Crystal, Case, Functional, Remark, Shortest bond length Si-O [Å], Longest bond length Si-O [Å], Bond length Si-O (to the surface) [Å], Height above the adsorbate-free surface's top heavy atom [Å]
α-cristobalite SiO2(101) with 4.9 single silanols per nm², "Si atom (in Cl3H2HfO3Si; bonded to 3 O, and to O of the surface) of the adsorbed product of the step Si-O-H* + HfCl4 → Si-O-HfCl3* + HCl (earlier: SiCl4 binds at O-H and loses Cl as HCl, then H2O replaces the grafted group's Cl with OH, releasing HCl (three times)), coverage 0.61 per nm²", r2SCAN+rVV10, the product may have lower forms, 1.61, 1.63, 1.61, 1.1